Calculations on VW$_2$S$_6$ (Cm) with r2SCAN+D3(BJ) yield a formation energy per atom of -1.00 eV per atom.
With GAM, we obtain for Ta$_2$SnS$_4$Te$_2$ (P3m1) (remark: doubtful: it includes the strain energy of another functional's geometry) a formation energy per atom of -0.31 eV per atom.
With r²SCAN, we obtain for Rh$_{10}$SiGe$_5$ (Pm) a formation energy per atom of -0.52 eV per atom.
Calculations on Cu$_4$Ni (I4/mmm) with HSE06 (remark: doubtful: it includes the strain energy of another functional's geometry) yield a formation energy per atom of 0.06 eV per atom.
With RPA@r2SCAN, we obtain for ilmenite-type cadmium metastannate a formation energy per atom of -1.69 eV per atom.
With r²SCAN, we obtain for Zr3Ti3Pb2 (P-6m2) a formation energy per atom of -0.13 eV per atom.
Calculations on Co$_5$AgAl$_6$ (Cmmm) with PET-OMat-S (machine-learned potential) yield a formation energy per atom of -0.45 eV per atom.
Calculations on niobium subnitride (I4$_1$/amd) with RPA@r2SCAN yield a formation energy per atom of -0.89 eV per atom. As measured, Nb2N (phase not stated) has a formation enthalpy of -252.7 kJ/mol (298 K).
With r²SCAN, we obtain for Zr$_7$AlN$_2$ (Fm$\bar{3}$m) a formation energy per atom of -0.89 eV per atom.
Calculations on C$_{26}$H$_{16}$S$_2$ (P2/c) with rVV10 yield a formation energy per atom of -0.06 eV per atom.
Calculations on Lu$_3$NbO$_7$ (Pnma) with MACE-MPA-0 (machine-learned potential) yield a formation energy per atom of -3.50 eV per atom.
With r²SCAN, we obtain for Ag$_2$MoBr$_6$ (R$\bar{3}$) (remark: doubtful: it includes the strain energy of another functional's geometry) a formation energy per atom of -0.70 eV per atom.
With SCAN+rVV10, we obtain for TaVPt$_2$Se$_8$ (P$\bar{1}$) (remark: doubtful: it includes the strain energy of another functional's geometry) a formation energy per atom of -0.58 eV per atom.
Calculations on La$_3$Ag$_2$NiSn$_3$ (P$\bar{6}$2m) with LDA yield a formation energy per atom of -0.59 eV per atom.
Calculations on TiMnCo$_6$ (P4/mmm) with MACE-MPA-0 (machine-learned potential) yield a formation energy per atom of -0.11 eV per atom.
With r²SCAN, we obtain for NbMoMgC (P$\bar{3}$m1) a formation energy per atom of -0.18 eV per atom.
With SevenNet-0 (machine-learned potential), we obtain for MnPd$_2$Al$_4$ (R$\bar{3}$m) a formation energy per atom of -0.62 eV per atom.
Calculations on Ti$_3$NbC$_2$N$_2$ (R3m) with r²SCAN yield a formation energy per atom of -1.37 eV per atom.
With PBEsol, we obtain for Pt$_4$HgCu$_5$ (P4/mmm) a formation energy per atom of -0.07 eV per atom.
With N12, we obtain for vanadium(II) oxide (R$\bar{3}$m) (R$\bar{3}$m before relaxation) a formation energy per atom of -1.68 eV per atom. In experiments on VO (face-centred cubic, Fm-3m), the formation enthalpy is -431.8 kJ/mol (298 K).
Calculations on Sb$_4$SiSe$_8$ (F$\bar{4}$3m) with MS-B86bl yield a formation energy per atom of -0.22 eV per atom.
Calculations on Na4SrTe2F2 (P4/mmm) with rev-vdW-DF2 yield a formation energy per atom of -1.67 eV per atom.
With PBEsol, we obtain for KNbS$_3$ (Amm2) a formation energy per atom of -1.02 eV per atom.
With WC, we obtain for La$_3$Au$_2$ (R$\bar{3}$c) (remark: doubtful: it includes the strain energy of another functional's geometry) a formation energy per atom of -0.48 eV per atom.